* Ga2BiSe4 in P4/nnc: G0W0 with spin-orbit coupling computed band gap Eg 2.41 eV